1. Sr₄Bi₂Sb in I-42d, no. 122, Ga_Sb center, 1 in every 4 substituted: PBEsol density of states within about 0.4 eV of the Fermi energy 0.337 states/eV per atom
2. Pt₅Ag₆ in Cm, no. 8, neutral v_Ag center (site 1 of 6), in the silver-rich limit, using a cell of 33 atoms: HSE06 (remark: doubtful: it includes the strain energy of another functional's geometry) E_form 0.8 eV